Computed values

[r2SCAN] Nb1.25Mo0.75O5 in C2/c, random alloy: mixing energy per atom (ΔE_mix) = 19.9 meV per atom, solid-solution interaction parameter W = 0.296 eV per shared site, net magnetic spin moment μ_spin = 0.11 Bohr magnetons per atom, mass per unit volume = 5.35 g/cm^3, V/V_Vegard − 1 = 0.2 %
[r2SCAN] La1.5In0.5O3 in Ia-3, cubic, configurationally random alloy: mixing energy per atom (ΔE_mix) = 64.8 meV per atom, solid-solution interaction parameter W = 0.864 eV per shared site, mass per unit volume = 6.12 g/cm^3, V/V_Vegard − 1 = 0.3 %
[r2SCAN] Pd0.5Pt0.5S in P42/m, tetragonal, configurationally random alloy: mixing energy per atom (ΔE_mix) = -3.1 meV per atom, solid-solution interaction parameter W = -0.025 eV per shared site, mass per unit volume = 8.77 g/cm^3, V/V_Vegard − 1 = 0.1 %
[r2SCAN] Zr5Pt2.25Sb0.75 in P63/mcm, hexagonal, configurationally random alloy: mixing energy per atom (ΔE_mix) = 16.2 meV per atom, solid-solution interaction parameter W = 0.231 eV per shared site, net magnetic spin moment μ_spin = 0.00 Bohr magnetons per atom, mass per unit volume = 9.93 g/cm^3, V/V_Vegard − 1 = 0.3 %
[r2SCAN+rVV10] Ga0.104In0.896Se in R3m, rhombohedral, configurationally random alloy: mixing energy per atom (ΔE_mix) = 4.3 meV per atom, solid-solution interaction parameter W = 0.092 eV per shared site, mass per unit volume = 5.43 g/cm^3, V/V_Vegard − 1 = 0.0 %
[r2SCAN] Ni0.75Ru0.25Si in P213, cubic, configurationally random alloy (remark: Its Ni was calculated without spin, though such an ion may have a moment. In our three tests the state with spin was the lower, so these values may be a wrong state's): mixing energy per atom (ΔE_mix) = -44.9 meV per atom, solid-solution interaction parameter W = -0.479 eV per shared site, mass per unit volume = 7.00 g/cm^3, V/V_Vegard − 1 = -0.2 %
[r2SCAN+U] LaV0.75Rh0.25O3 in P21/c, random alloy: mixing energy per atom (ΔE_mix) = 0.9 meV per atom, solid-solution interaction parameter W = 0.023 eV per shared site, mass per unit volume = 6.81 g/cm^3, V/V_Vegard − 1 = 0.0 %
[r2SCAN] Rh0.5Ru0.5Al in Pm-3m, cubic, configurationally random alloy: mixing energy per atom (ΔE_mix) = -46.8 meV per atom, solid-solution interaction parameter W = -0.374 eV per shared site, mass per unit volume = 8.11 g/cm^3, V/V_Vegard − 1 = -0.3 %